{"formula": "monoclinic Ag1 Au2 Bi2 Rb3", "sg": "C2/m", "xc": "r2SCAN+rVV10", "formation energy per atom [eV/atom]": -0.38}
{"formula": "double perovskite Rb2AgSbCl6", "xc": "HSEsol", "total magnetic moment per atom [Bohr magnetons per atom]": 0.00}